First-principles data

Task: estimate the HSE result for Cd(Si) in 4H-carborundum (space group P63mc, hexagonal) (4H polytype, charge +1, spin 3/2, on the hexagonal site of Si, about C3v symmetry, nucleus: Si with 4 C at 1.86 to 1.88 Å, 1.86 Å from the atom with the most spin, mean of 3 alike, the lower in isotropic coupling's size of 2 such) (remark: the isotropic part lacks core polarization).
Answer: smallest-magnitude principal value of the ²⁹Si hyperfine tensor 6.60 MHz, middle principal silicon-29 HFC value by magnitude 7.22 MHz and ²⁹Si principal hyperfine coupling constant of largest magnitude 7.44 MHz

Task: estimate the HSE result for the Co(i)-In(Si) associate in diamond cubic elemental silicon (space group Fd-3m, cubic) (charge 0, spin 1, about C3v symmetry, nucleus: Si with 3 Si at 2.33 to 2.34 Å, 1 In at 2.59 Å and 1 Co at 2.80 Å, 2.8 Å from the atom with the most spin, mean of 3 alike) (remark: the isotropic part lacks core polarization).
Answer: smallest-magnitude principal value of the ²⁹Si hyperfine tensor -14.4 MHz, middle principal silicon-29 HFC value by magnitude -14.6 MHz and ²⁹Si principal hyperfine coupling constant of largest magnitude -16.8 MHz